| compound | space group | case | functional | remark | isotropic part of the ¹⁸⁹Os hyperfine tensor [MHz] |
|---|---|---|---|---|---|
| bixbyite indium oxide | Ia-3 | osmium atom occupying an indium lattice site (Os_In), charge +2, spin 3/2, on the In site with 6 O at a mean 2.18 Å, about S6 symmetry, nucleus: Os with 6 O at 1.97 to 1.98 Å, part of the defect and with the most spin | HSE06 | transition-metal guests' couplings missed their lab check; much of the isotropic part may be the PAW potential's error; the PAW potential made test molecules' isotropic parts too large; the orbital term is left out, and may be large; the isotropic part lacks core polarization; in a test radical the isotropic part was over 25% off the all-electron value | -280 |